Calculated properties

Q: What does optB88-vdW//rev-vdW-DF2 give for the reaction Ir(C2H4)2(Cp)* → Ir(C2H4)(Cp)* + C2H4* on Ir(211) precovered with 5.5 H per nm² (1.82 nm² surface supercell) (remark: the same calculation in rev-vdW-DF2 missed its lab check on clean surfaces' barriers; the clean surface was searched harder than the layer; the clean surface's value is doubtful)?
A: The change in transition-state energy from the clean surface, with both energies relative to the gas is 1.92 eV.

Q: What does HSE06 on r²SCAN geometries give for a Zn atom (bonded to 4 O; 2.52 Å from the defect) at an O vacancy with one H 2.2 Å away (charge -1; as H on metal; the missing O was bonded to 2 Ga and 1 Zn; the metals nearest to the vacant site are Ga at 1.6 Å, Ga at 1.6 Å, Zn at 2.1 Å, Ga at 3.2 Å and Zn at 3.4 Å) in a-InGaZnO4 cooled at a rate of 3 × 10¹² K/s (remark: such values missed their lab check; a learned potential made the glass; metals trap two of the electrons, and in HSE06 such forms are almost never as stable as charge +1)?
A: The ⁶⁷Zn quadrupolar coupling constant C_Q is 35.6 MHz.

Task: estimate the ωB97M-V//r²SCAN+rVV10 result for the reaction FeBr* + 2 F* → Fe vacancy + FeF2Br(g) at a top Fe atom (originally bonded to 5 F) on FeF3(01-12) at its fivefold site (surface unit cell of 1.33 nm²) (remark: not checked against measurements; a state may be metastable).
Answer: energy required for desorption of the etch product 4.77 eV

Task: estimate the r²SCAN result for an In atom (neighbours O at 2.02, 2.05, 2.10 and 2.13 Å; H at 2.25 Å; nearest metal Zn at 2.97 Å; 2.25 Å from the defect) at an O vacancy with one H 2.5 Å away (charge 0; as H on metal; the missing O was bonded to 3 In and 1 Zn; the metals nearest to the vacant site are In at 2.0 Å, In at 2.4 Å, In at 2.5 Å, In at 2.5 Å and Zn at 3.7 Å) in amorphous indium zinc oxide with an atomic In:Zn ratio of 5:1 (remark: not checked against measurements; a learned potential made the glass; it may ionize in a larger cell; this method's Ga and In couplings were 30 to 70% too small in two measured radicals; the isotropic part lacks core polarization; this form is never the stable one in HSE06).
Answer: isotropic hyperfine parameter a for In-115 62.5 MHz, ¹¹⁵In HFCC (smallest-magnitude principal component) 56.9 MHz, ¹¹⁵In A-tensor principal value (middle by absolute value) 57.2 MHz and ¹¹⁵In hyperfine interaction along the principal axis of strongest coupling 73.5 MHz

Q: What does r²SCAN give for a freestanding 0.67-nm-thick (0001)-oriented thin film of Re in P63/mmc (conduction along [1-100] at 300 K, 3 atomic planes thick) (remark: not checked against measurements)?
A: The ballistic-limit G/W is 15.6 G₀/nm, the ballistic conductance per unit area is 1.80 ×10¹⁵ S/m², the area-normalized ballistic conductance relative to bulk is 1.62 and the ratio of electrical conductivity to that of the bulk for a common constant relaxation time is 1.61.

Task: estimate the r²SCAN ΔSCF on r²SCAN+rVV10 geometries result for a surface O atom (bonded to H and Zn, and to Sn of the adsorbate; accepting an H bond from O, donating an H bond to O; 0.7 Å above the adsorbate-free surface's top heavy atom) beside the adsorbed product of the step O-Sn(iPr)(NMe2)2* + H2O → O-Sn(iPr)(NMe2)(OH)* + HNMe2 (earlier: Sn(iPr)(NMe2)3 binds at O-H and loses NMe2 as HNMe2) on hydroxylated wurtzite ZnO(0001), with 5.6 bridging OH per nm² (coverage 0.92 per nm²) (remark: its lab check passed, but had no case like this; the slab has an unscreened polarization field; the product may have lower forms).
Answer: final-state component of the O 1s CLS (referenced to the substrate line) 0.92 eV

Task: estimate the PW6B95-D3(BJ)//ωB97X-D3(BJ) result for the product complex for the gas-phase ligand-exchange reaction ReF6 + TiCl4 → ReClF5 + TiCl3F (spin multiplicity 2) (remark: not checked against measurements; strong spin-orbit coupling is left out).
Answer: H − H(separated reactants) at 298 K -31.2 kJ mol⁻¹

Q: What does r²SCAN give for an In atom (bonded to 6 O; 3.25 Å from the defect) at an O vacancy holding one H (charge -1; as H on metal; the missing O was bonded to 2 In and 1 Ga; nearest metals Ga at 1.8 Å, In at 2.0 Å, In at 2.4 Å, In at 3.4 Å and In at 3.5 Å) in amorphous indium gallium oxide with an atomic In:Ga ratio of 2:1 (remark: not checked against measurements; a learned potential made the glass; it may ionize in a larger cell; metals trap two of the electrons, and in HSE06 such forms are almost never as stable as charge +1; includes a lasting rearrangement of the glass; without the cell's charged background, about 0.2 eV higher per unit of positive charge; with the core hole its sign may differ)?
A: The ΔEB(In 1s, initial state) with respect to the pristine-film In average is -0.23 eV and the change in the atom's initial-state In 1s binding energy on introducing the defect is 0.05 eV.